PBE+U gives pyrochlore Mn2Y2O7 (ε_[001] = -2.25%, uniaxial) a largest spin moment on one atom of 3.086 μB.
GGA-PBE predicts that Fe2Mn2N [Cmmm] has a largest spin moment on one atom of 2.337 μB.
GGA-PBE gives Fe12Co9Ga2B6 [Fm-3m] a largest spin moment on one atom of 2.200 μB.
GGA-PBEsol gives MnLi2F5 [C2/c] (remark: not the ground state) a largest spin moment on one atom of 3.153 μB.
HSEsol predicts that ReSnS3Se [P3m1] (P = 1 GPa) has a largest spin moment on one atom of 2.012 μB.
HSE gives IrCs2Cl6 [Fm-3m] a largest spin moment on one atom of 0.617 μB.
r²SCAN predicts that ZrZnMnO4 [P4322] has a largest spin moment on one atom of 4.490 μB.
GGA-PBEsol predicts that CuSeO4 [Cmcm] (+1.5% uniaxial strain along [100]) has a largest spin moment on one atom of 0.631 μB, an energy relative to the unstrained cell of 0.985 meV/atom and a uniaxial stress, positive in tension of 1.851 GPa. When unstrained CuSeO4 (Pnma) is measured, the ordered moment is 0.9 μB (for Cu, 7.2 K).
GGA-PBEsol predicts that a freestanding sheet of MoVO5 (uniaxial strain εyy = +1%, y in-plane and ⊥ shortest lattice vector) (remark: doubtful) has a largest spin moment on one atom of 0.336 μB.
PBE+U gives FePdCsF5 [Imma] a largest spin moment on one atom of 3.790 μB.
TPSS gives FeY2NaO6 [R-3] a largest spin moment on one atom of 2.331 μB.
r2SCANh gives MnMgSe2 [P-4m2] (P = 1.5 GPa) a largest spin moment on one atom of 4.398 μB.